DFT results

NiBi (space group Cmcm); r2SCAN; net magnetic moment μ 0.00 μ_B/atom
PS (space group P21/c); r2SCAN+rVV10; net magnetic moment μ 0.00 μ_B/atom
Fe6Rh7Ga (space group R-3); r2SCAN; net magnetic moment μ 1.90 μ_B/atom
MoNi10B3 (space group Fm-3m); r2SCAN; net magnetic moment μ 0.00 μ_B/atom
La4GeN3 (space group P21/m); r2SCAN; net magnetic moment μ 0.00 μ_B/atom
Bi2S3 (space group R-3m); HSE06+D3; net magnetic moment μ 0.00 μ_B/atom
Ti2TaAl9 (space group I4/mmm); r2SCAN; net magnetic moment μ 0.00 μ_B/atom
zinc-blende Sn0.5Si0.5; r2SCAN; net magnetic moment μ 0.00 μ_B/atom